DFT results

monoclinic C3 Ta2 V1 [C2/m], Immm atomic arrangement by SCAN -> D(E) averaged from about 0.4 eV below to about 0.4 eV above EF 0.440 states/eV per atom
tetragonal Al1 As1 Ga1 N1 [I-4m2] by DFT (PBE) -> D(E) averaged from about 0.4 eV below to about 0.4 eV above EF 0.132 states/eV per atom, relative energy vs. Pmm2 ordering 5.523 meV/atom
orthorhombic Al6 Nb4 Si3 Zn3 [Pmm2], (010) plane strained biaxially by -1% by DFT (PBEsol) -> D(E) averaged from about 0.4 eV below to about 0.4 eV above EF 0.266 states/eV per atom, strain energy Es 2.633 meV/atom, mean in-plane stress (negative in compression) -2.652 GPa
hexagonal ordered NbS0.5Se1.5 [P-6m2], +1.5% (0001) biaxial strain, out-of-plane dimension fixed by PBE+D3(BJ) (remark: doubtful) -> D(E) averaged from about 0.4 eV below to about 0.4 eV above EF 0.718 states/eV per atom
rhombohedral Au2 Ba3 [R-3], (0001) plane strained biaxially by -1% by DFT (LDA) -> D(E) averaged from about 0.4 eV below to about 0.4 eV above EF 0.842 states/eV per atom
trigonal Mo2 Re1 S8 W1 [P3m1], strained +1.5% in shear between [1-100] and [11-20] by GFN1-xTB (tight binding) -> D(E) averaged from about 0.4 eV below to about 0.4 eV above EF 0.288 states/eV per atom
RbC8 [Fddd], +1.2% uniaxial strain along [010] by revPBE (remark: doubtful) -> D(E) averaged from about 0.4 eV below to about 0.4 eV above EF 0.182 states/eV per atom
hexagonal Co5 Ge3 Ni2 Si1 [P-6m2], under 6 GPa by DFT (PBEsol) -> D(E) averaged from about 0.4 eV below to about 0.4 eV above EF 0.840 states/eV per atom, spin polarisation in the vicinity of the Fermi level -24.47 %, maximum spin magnetic moment on a single atom 0.881 Bohr magnetons
Co2Pd3Ni3Ge8 [Pm], +0.8% biaxial strain in the (100) plane by DFT (r2SCAN) -> D(E) averaged from about 0.4 eV below to about 0.4 eV above EF 0.347 states/eV per atom
W5GeSi9 [Fmm2] by DFT (LDA) -> D(E) averaged from about 0.4 eV below to about 0.4 eV above EF 0.152 states/eV per atom
cubic Co7 Ge6 V4 [Im-3m], in the unit cell of Ti4Co7Ge6 by DFT (PBE) -> D(E) averaged from about 0.4 eV below to about 0.4 eV above EF 1.046 states/eV per atom, spin polarisation in the vicinity of the Fermi level 38.51 %, maximum spin magnetic moment on a single atom 0.852 Bohr magnetons
CoBi2O6 [P42/mnm], on the lattice of CoSb2O6 by PBE+U -> D(E) averaged from about 0.4 eV below to about 0.4 eV above EF 0.203 states/eV per atom
orthorhombic Hf1 Nb3 O8 [Immm], -3% (001) biaxial strain, out-of-plane dimension fixed by DFT (PBE) -> D(E) averaged from about 0.4 eV below to about 0.4 eV above EF 0.469 states/eV per atom, strain energy Es 42.70 meV/atom, mean in-plane stress (negative in compression) -20.09 GPa
trigonal Cr1 Mo3 N4 [P-3m1] by DFT (PBE) -> D(E) averaged from about 0.4 eV below to about 0.4 eV above EF 0.576 states/eV per atom
tetragonal Ni1 O1 [P4/nmm] by rev-vdW-DF2 -> D(E) averaged from about 0.4 eV below to about 0.4 eV above EF 0.864 states/eV per atom, highest phonon frequency at q = 0 for the cell used in the calculation 607.5 cm-1
hexagonal C4 Hf1 Si1 Ta6 [P-6m2] by PW91 -> D(E) averaged from about 0.4 eV below to about 0.4 eV above EF 0.540 states/eV per atom
orthorhombic ordered In0.5Ga0.5Se0.75Te0.125S0.125 [Amm2], +2% uniaxial deformation along [010], cell otherwise fixed by DFT (PBE) -> D(E) averaged from about 0.4 eV below to about 0.4 eV above EF 0.052 states/eV per atom, strain energy Es 0.992 meV/atom, uniaxial stress (+ tensile, − compressive) 0.670 GPa
hexagonal Al1 C2 Nb3 [P63/mmc] by DFT (LDA) -> D(E) averaged from about 0.4 eV below to about 0.4 eV above EF 0.304 states/eV per atom
ZrNbN2 [P4/mmm] by revTPSS -> D(E) averaged from about 0.4 eV below to about 0.4 eV above EF 0.417 states/eV per atom
orthorhombic Co3 Ni1 Si8 [Cmmm], -1% [010] uniaxial strain by DFT (PBEsol) -> D(E) averaged from about 0.4 eV below to about 0.4 eV above EF 0.257 states/eV per atom, strain energy Es 0.602 meV/atom, uniaxial stress (+ tensile, − compressive) -1.467 GPa
trigonal Hf1 N3 Zr2 [P-3m1] by DFT (PBEsol) -> D(E) averaged from about 0.4 eV below to about 0.4 eV above EF 0.260 states/eV per atom, relative energy vs. P-6m2 ordering 0.720 meV/atom
monoclinic ordered WVS2.5Te1.5 [Cm] by r2SCAN+rVV10 -> D(E) averaged from about 0.4 eV below to about 0.4 eV above EF 0.419 states/eV per atom
HfTaSi [Pnma], on the lattice of HfMoSi by TPSS -> D(E) averaged from about 0.4 eV below to about 0.4 eV above EF 0.486 states/eV per atom
monoclinic Al1 In2 P1 Sb2 [C2/m] by DFT (PBE) -> D(E) averaged from about 0.4 eV below to about 0.4 eV above EF 0.317 states/eV per atom